Computed values

| Formula | Case | Theory | Remark | net Ir GPC at 300 °C [atoms/nm²] | net Ir GPC at 400 °C [atoms/nm²] |
|---|---|---|---|---|---|
| three-step thermal ALD of Ir on Ir(111) ([Ir(cod)(EtCp)] → CH$_3$CH$_2$I → H$_2$) | doses: 10 Pa for 2 s then 100 Pa for 10 s then 100 Pa for 10 s, with 5 s purges, cod: 1,5-cyclooctadiene | a mean-field microkinetic model on optB88-vdW//rev-vdW-DF2 (worse than guessing on published processes) | this model missed its lab check; the model has no sink for the precursor's carbon, so any that stays limits growth; self-limited growth, with solid C favoured | 0.31 | 1.2 |